Simulation summary

- clean Mo(110), inhibitor layer of pinacolborane (bound by HBpin → BC6H12O2* + ½ H2), A = 1.54 nm², θ = 0.7 molecules nm⁻²: r2SCAN+rVV10 (remark: this form may be reached only by further steps) workfunction 3.87 eV